Computed values

According to r2SCAN with independent particles and G0W0's gap, at long wavelengths, thortveitite-type As2Ca2O7 has a static birefringence Δn (IPA) of 0.016 and an independent-particle refractive index in the long-wavelength limit of 1.63.